DFT results

DFT-r2SCAN predicts that Ba3 Pt1 S4 Se2 Zr1 (Cc, #9) has a formation enthalpy of -1.89 eV/atom.
DFT-r2SCAN gives Al1 Si3 W2 (P4mm, #99) a shear modulus G of 158 GPa and a Young's modulus (Y) of 381 GPa.